r2SCAN gives a (10-10) slab of Ni-Zn-Al compound NiZn2Al6 (P-62m, No. 189) (6.0 Å thick layer) an electronic density of states near the Fermi level (within about 0.2 eV) of 0.355 states/eV per atom. PBEsol+SOC predicts that a (100) slab of CeCuOTe (P4/nmm, No. 129) (4.0 Å thick layer) has an electronic density of states near the Fermi level (within about 0.2 eV) of 2.087 states/eV per atom, a largest atomic spin magnetic moment of 0.859 μB and a maximum magnitude of the site-projected orbital moment of 1.033 μB. PBEsol predicts that the Ba-Ca compound Ba3Ca4 (I4/mmm, No. 139) has an electronic density of states near the Fermi level (within about 0.2 eV) of 1.399 states/eV per atom. r²SCAN+SOC gives the (100) surface of HfVGe (P4/nmm) (7.3 Å film) an electronic density of states near the Fermi level (within about 0.2 eV) of 0.874 states/eV per atom. HSE06 predicts that a (10-10) slab of Sc-Ir-Cu-Zn compound Sc4IrCu2Zn (R-3m, No. 166) (5.3 Å thick layer) has an electronic density of states near the Fermi level (within about 0.2 eV) of 0.609 states/eV per atom. mBEEF gives the (11-20) surface of SrIrCuZn (R3m) (8.6 Å film) an electronic density of states near the Fermi level (within about 0.2 eV) of 0.466 states/eV per atom. HSE06 gives AsBaGePd2 (I4/mmm, No. 139) (remark: doubtful) an electronic density of states near the Fermi level (within about 0.2 eV) of 0.293 states/eV per atom. OFR2 predicts that a (100) slab of Co-Al compound CoAl3 (P42/mnm, No. 136) (12.4 Å thick layer) has an electronic density of states near the Fermi level (within about 0.2 eV) of 0.490 states/eV per atom. PBEsol gives the Mn-Fe-Ga compound MnFeGa (I4mm, No. 107) an electronic density of states near the Fermi level (within about 0.2 eV) of 0.688 states/eV per atom, a mean magnitude of the group velocity on the Fermi surface of 2.406 10⁵ m/s, an electron spin polarization in an energy window around EF of 41.66 %, a modulus of rigidity (Hill average) of 121.0 GPa, a Young's modulus E in the Hill approximation of 302.2 GPa and an elastic constant C11 of 429.6 GPa. HISS gives a (100) slab of Mg-Rh-Cu compound Mg4Rh3Cu (I4/mmm, No. 139) (8.7 Å thick layer) an electronic density of states near the Fermi level (within about 0.2 eV) of 0.226 states/eV per atom. mBEEF gives a (100) slab of Mg-Cu-Zn compound Mg4CuZn (I422, No. 97) (6.5 Å thick layer) (remark: doubtful) an electronic density of states near the Fermi level (within about 0.2 eV) of 0.405 states/eV per atom. LDA predicts that a (100) slab of TiCoNi2Si2 (titanium cobalt nickel silicide) (P21/m, No. 11) (11.4 Å thick layer) has an electronic density of states near the Fermi level (within about 0.2 eV) of 0.798 states/eV per atom. HSE06 gives Ir3Se2Te4 (C2/m, No. 12) an electronic density of states near the Fermi level (within about 0.2 eV) of 0.136 states/eV per atom. HSE06 gives a (11-20) slab of Pt-Ni-Cu compound PtNi2Cu3 (P-6m2, No. 187) (5.2 Å thick layer) an electronic density of states near the Fermi level (within about 0.2 eV) of 0.223 states/eV per atom, an electron spin polarization in an energy window around EF of -11.09 % and a largest atomic spin magnetic moment of 1.040 μB. r²SCAN+rVV10 predicts that the Ca-Sc-Ta-Ir compound CaScTaIr2 (I-4m2, No. 119) has an electronic density of states near the Fermi level (within about 0.2 eV) of 0.680 states/eV per atom. HSE06 predicts that a (11-20) slab of La3P2S (P-3m1, No. 164) (8.4 Å thick layer) has an electronic density of states near the Fermi level (within about 0.2 eV) of 0.367 states/eV per atom.